Task: estimate the LDA (VWN) result for rhombohedral SbScSeTe2 (R3m, #160) (remark: doubtful).
Answer: electronic DOS in a window of about ±0.2 eV centered on the Fermi energy 0.022 states/eV per atom

Task: estimate the r2SCAN+rVV10 result for the (110) surface of GdC2 (I4/mmm) (7.8 Å film) (remark: not the ground state).
Answer: electronic DOS in a window of about ±0.2 eV centered on the Fermi energy 0.273 states/eV per atom, DOS spin polarization near EF -1.88 % and maximum local spin moment 6.791 Bohr magnetons

Task: estimate the rev-vdW-DF2 result for an atomically thin sheet of monoclinic ordered Sn0.5Ge0.5Se2 (P2/m, #10) (2 layers) (remark: doubtful).
Answer: electronic DOS in a window of about ±0.2 eV centered on the Fermi energy 0.121 states/eV per atom

Task: estimate the DFT-PBEsol result for rutile O2V(100) (P4_2/mnm, #136) (11.3 Å film).
Answer: electronic DOS in a window of about ±0.2 eV centered on the Fermi energy 0.471 states/eV per atom, DOS spin polarization near EF 80.87 % and maximum local spin moment 1.265 Bohr magnetons

Q: What does rVV10 give for an atomically thin sheet of monoclinic Mo3Se8Ta (Cm, #8) (2 layers)?
A: The electronic DOS in a window of about ±0.2 eV centered on the Fermi energy is 0.413 states/eV per atom.

Task: estimate the DFT-PBEsol result for rhombohedral Bi(10-11) (15.1 Å film) (remark: doubtful).
Answer: electronic DOS in a window of about ±0.2 eV centered on the Fermi energy 0.235 states/eV per atom

Task: estimate the DFT-PBEsol result for tetragonal Al2NbRuTi(110) (I4mm, #107) (6.5 Å film).
Answer: electronic DOS in a window of about ±0.2 eV centered on the Fermi energy 0.626 states/eV per atom

Q: What does DFT-PBEsol give for cubic RhSn (P2_13, #198) (remark: doubtful)?
A: The electronic DOS in a window of about ±0.2 eV centered on the Fermi energy is 0.229 states/eV per atom.

Q: What does DFT-PBE give for orthorhombic NbPSe(001) (Immm, #71) (12.4 Å film)?
A: The electronic DOS in a window of about ±0.2 eV centered on the Fermi energy is 0.393 states/eV per atom.

Task: estimate the DFT (LDA) result for tetragonal ordered Hf0.5Zr0.5N(110) (P4/mmm, #123) (9.0 Å film).
Answer: electronic DOS in a window of about ±0.2 eV centered on the Fermi energy 0.363 states/eV per atom

Task: estimate the DFT-PBEsol result for orthorhombic MnP(001) (Pnma, #62) (5.8 Å film).
Answer: electronic DOS in a window of about ±0.2 eV centered on the Fermi energy 0.780 states/eV per atom, DOS spin polarization near EF -20.39 % and maximum local spin moment 2.045 Bohr magnetons

Q: What does DFT-PBE give for Zr3CN2 (Immm)?
A: The electronic DOS in a window of about ±0.2 eV centered on the Fermi energy is 0.286 states/eV per atom.

Q: What does DFT (LDA) give for the (001) surface of B20 MnSi (P213) (9.0 Å film)?
A: The electronic DOS in a window of about ±0.2 eV centered on the Fermi energy is 0.733 states/eV per atom, the DOS spin polarization near EF is -25.16 % and the maximum local spin moment is 2.534 Bohr magnetons.

Task: estimate the PBE+D3 result for orthorhombic Cu2GeSe3(100) (Imm2, #44) (8.0 Å film) (remark: doubtful).
Answer: electronic DOS in a window of about ±0.2 eV centered on the Fermi energy 0.177 states/eV per atom

Q: What does DFT-PBE give for trigonal CN2Nb2Ti(10-10) (P-3m1, #164) (8.1 Å film)?
A: The electronic DOS in a window of about ±0.2 eV centered on the Fermi energy is 0.527 states/eV per atom.

Q: What does DFT (r2SCAN) give for orthorhombic PdSn4(001) (Ccce, #68) (6.5 Å film) (remark: doubtful)?
A: The electronic DOS in a window of about ±0.2 eV centered on the Fermi energy is 0.480 states/eV per atom.